Simulation summary

When an In atom (bonded to 6 O; 3.39 Å from the defect) at an O vacancy holding two H (charge +2; as one H on metal and a hydroxyl; the missing O was bonded to 1 In, 1 Ga and 2 Zn; nearest metals Ga at 1.9 Å, Zn at 2.1 Å, Zn at 2.5 Å, In at 2.6 Å and Ga at 3.5 Å) in amorphous InGaZnO4 (cooled at 3 K/ps) is calculated with r2SCAN (remark: not checked against measurements; a learned potential made the glass; includes a lasting rearrangement of the glass; without the cell's charged background, about 0.2 eV higher per unit of positive charge; with the core hole its sign may differ), the initial-state In 1s binding-energy shift (relative to its element's mean in the defect-free film) is 0.04 eV and the initial-state In 1s binding-energy shift (relative to the same atom without the defect) is -0.21 eV. We ran HSE06-D3//r2SCAN+rVV10 on CF adsorbed on α-cristobalite SiO2(101) with 4.9 single silanols per nm² (coverage 0.61 per nm², reacted: CHOF (with OH from the surface, on Si)) (remark: the same calculation in r2SCAN+rVV10 missed its lab check; other products may be lower) and found that its reactive adsorption energy from the gas (negative if exothermic) is -2.12 eV.